{"compound": "In2Al2S3Se", "system": "sheet", "method": "PBEsol+D3", "directionally averaged hole effective mass (harmonic mean) [mₑ]": 6.914}
{"compound": "Zr6AlAs2", "system": "(10-10) film, about 13 Å thick (on the ordered crystal's own axes), with Ti for the outermost Zr", "method": "r2SCAN meta-GGA", "DOS near EF (about ±0.2 eV) [states/eV per atom]": 0.544, "spin polarization P close to the Fermi level [%]": 1.16, "highest spin moment of any atom [μ_B]": 1.254}
{"compound": "(010)-oriented ordered Rb₀.₂Na₀.₈I surface", "space_group": "C2/m", "system": "6.9 Å film", "method": "HSE06 hybrid DFT", "surface energy σ [J/m²]": 0.19}
{"compound": "Co₄Ge₄Nb₃", "space_group": "Immm", "method": "r2SCAN meta-GGA", "volume [Å³/atom]": 13.8}